[r2SCAN+U] CaMnAl2O6 (P2_1/c): atomic volume = 10 Å3/atom